Simulation summary

Formula & Space group & Case & Method & Result \\
\hline
stannite Cu2ZnGeTe4 & - & +1.12% shear strain between [001] and [100] & hybrid DFT (HSE06) & theoretical minimum vertical band gap 0.484 eV \\
tetragonal AgAlGeSe4 & I-4 & - & DFT-PBEsol & minimum optical phonon frequency ω_min at the Γ point (imaginary modes negative) 51.10 1/cm; average high-frequency dielectric constant 8.817; mean long-wavelength refractive index 2.969 \\